DFT results

## As1 Ga3 P2(010) (Imm2), 11.7 Å film
DFT-LDA results
electron affinity χ: 4.37 eV

## As2 O1 Ti2 (Cmcm)
MACE-MPA-0 (machine-learned potential) results
Hill shear modulus: 14.91 GPa
modulus of elasticity (Hill average): 39.49 GPa
highest zone-center phonon frequency of the computed cell: 504.8 cm⁻¹
ν<sub>VRH</sub>: 0.324
aggregate compressional wave velocity V<sub>P</sub>: 3.977 km s⁻¹
transverse sound velocity v<sub>t</sub> of the polycrystalline aggregate: 2.030 km s⁻¹

## Co1 Fe2 Mn1 Ni2(001) (P2/m), 6.1 Å film
WC results
electronic density of states near the Fermi level (within about 0.2 eV): 0.704 states/eV per atom
degree of spin polarisation around E<sub>F</sub>: -33.23 %
largest local magnetic moment (spin contribution): 3.267 μ_B

## β-Si<sub>3</sub>N<sub>4</sub>(0001), 7.3 Å film
MS2 results
ionization potential (IP): 5.88 eV

## As3 Cs6 Sc1 Se3 Y2 (P-62m)
DFT-LDA results
remark: doubtful: it includes the strain energy of another functional's geometry
heat of formation: -0.68 eV/atom

## rock-salt YSb(001) (Fm-3m), 15.3 Å film
revPBE results
workfunction: 3.76 eV

## Mo1 Se3 Te1 W1 (Pmn2<sub>1</sub>), isolated sheet, 2 layers
HSEsol results
computed VBM–CBM gap: 1.38 eV

## Ge1 Ni2 Si1(010) (Pmc2<sub>1</sub>), 5.8 Å film
RPBE results
electronic density of states near the Fermi level (within about 0.2 eV): 0.648 states/eV per atom

## Co1 Ni4 Si10 (Immm)
MACE-MPA-0 (machine-learned potential) results
Hill shear modulus: 56.92 GPa
modulus of elasticity (Hill average): 154.1 GPa
ν<sub>VRH</sub>: 0.354

## As1 Ga4 P1 Sb2 (P-42m)
DFT (PBEsol) results
volume per atom: 24.8 Å3/atom

## Al1 As3 Ga1 In1(11-20) (P3m1), 6.2 Å film
HSEsol results
computed VBM–CBM gap: 0.87 eV

## sodalite-type Ca<sub>4</sub>Al<sub>6</sub>O<sub>13</sub>, N replacing O (N<sub>O</sub>) (4-fold site), 1 in 26
vdW-DF results
largest local magnetic moment (spin contribution): 0.914 μ_B

## C1 Nb2 O1 (Imm2), neutral vacancy on the Nb sublattice (V<sub>Nb</sub>) (next to 4 C and 2 O), 36-atom cell
HSE06 hybrid DFT results
remark: doubtful: the step to a band edge, which was taken from another method's bands, may not hold here
computed electronic gap between occupied and empty levels: 0.000 eV

## C5 Mo1 Si4 (P3m1), neutral vacancy on the C sublattice (V<sub>C</sub>) (site 5 of 5), 40-atom cell
r2SCAN meta-GGA results
remark: doubtful: the average over energy may be far from the value at the Fermi level itself, and can even change the other way
electronic density of states near the Fermi level (within about 0.4 eV): 0.240 states/eV per atom

## Cd1 Pb1 Se1 Te1 (R3m), Sb replacing Te (Sb<sub>Te</sub>), under +3% of biaxial strain in the (0001) plane (on the ordered crystal's own axes), 1 in 7
DFT (PBEsol) results
substitutional energy: 1.14 eV

## Hf4 Pt1 S8 Se2 (Cm), isolated sheet, 1 layer
r2SCAN+D3(BJ)-ATM results
remark: doubtful: it includes the strain energy of another functional's geometry
heat of formation: -1.45 eV/atom

## M'-YTaO4 (P2/c), (010) surface, 10.8 Å film
DFT (PBEsol) results
electron affinity χ: 3.49 eV

## Co2 Mo1 (I4<sub>1</sub>/amd), Ta replacing Mo (Ta<sub>Mo</sub>), under -1.2% of biaxial strain in the (001) plane, 1 in 8
DFT (PBEsol) results
cell parameter a: 4.572 Å
c: 6.615 Å
mean dopant–neighbour distance over the 16 closest atoms: 2.749 Å
relative change in mean atomic volume: 0.431 %

## hR3-CaSi<sub>2</sub>, Ga replacing Si (Ga<sub>Si</sub>), under -1.2% of biaxial strain in the (0001) plane, 1 in 32
r2SCAN meta-GGA results
substitutional energy: 0.14 eV

## 2H-MoTe2 (P63/mmc)
DFT (PBEsol) results
remark: doubtful
orientationally averaged effective hole mass (harmonic average): 1.514 m_e

## Nb(111), 5.7 Å film
DFT (PBEsol) results
electronic density of states near the Fermi level (within about 0.2 eV): 0.880 states/eV per atom

## In2 P1 Sb1 (R3m)
DFT (PBEsol) results
electronic density of states near the Fermi level (within about 0.2 eV): 0.051 states/eV per atom

## Cr2 P3 W1(11-20) (P-6m2), 4.7 Å film
DFT (PBEsol) results
remark: doubtful
workfunction: 4.84 eV

## B2 Co1 Fe1(100) (Pmn2<sub>1</sub>), 9.0 Å film
DFT (PBE) results
workfunction: 5.01 eV

## As4 In5 Sb1 (I-4m2)
DFT (PBEsol) results
remark: without LO-TO splitting
highest phonon wavenumber at q = 0 (without LO–TO splitting): 217 cm⁻¹

## S1 Te1 Zn2(11-20) (R3m), 8.2 Å film
PBE+D3 results
computed min. direct gap: 2.128 eV

## Al1 In1 Mg1 O4 (Imma), neutral vacancy on the Al sublattice (V<sub>Al</sub>), 28-atom cell
DFT (PBEsol) results
mean radial displacement of the defect's first coordination shell (positive outward): 0.314 Å
largest host-atom relaxation distance: 0.363 Å

## Ir2 Mo1 Si2 Zr1 (Pmc2<sub>1</sub>)
r2SCAN+rVV10 results
electronic density of states near the Fermi level (within about 0.4 eV): 0.426 states/eV per atom

## Si4 V1 W1(010) (Cmmm), 15.6 Å film
DFT (PBEsol) results
workfunction: 4.36 eV

## CaPd5 (P6/mmm), Ag substituting for Pd (8-fold site), 1 in 30
r2SCAN meta-GGA results
electronic density of states near the Fermi level (within about 0.4 eV): 0.759 states/eV per atom

## rock-salt LaSb(110) (Fm-3m), 6.8 Å film
DFT (PBEsol) results
workfunction: 3.53 eV

## Ag2 Al1 Sc1 (Fm-3m)
DFT (PBE) results
electronic density of states near the Fermi level (within about 0.2 eV): 0.388 states/eV per atom
Fermi velocity averaged over the Fermi surface: 6.089 10⁵ m/s